First-principles data

Calculations on Au2CuSn (R3m) with DFT (PBEsol) yield a volume per atom of 18.5 Å^3/atom.
With DFT (PBEsol), we obtain for rhombohedral BeHg3S2Se2 (R3m) a lowest q = 0 optical phonon frequency ν_opt (minus sign if imaginary) of 17.61 1/cm.
With rev-vdW-DF2+SOC, we obtain for tetragonal Fe2CoAlC (P4/mmm) (at a pressure of 1.5 GPa) a net magnetization of 0.26 Bohr magnetons per atom.
Calculations on C30H36Br2N2S4 (P-1) with LAK (remark: doubtful: it includes the strain energy of another functional's geometry) yield a heat of formation of -0.15 eV atom⁻¹.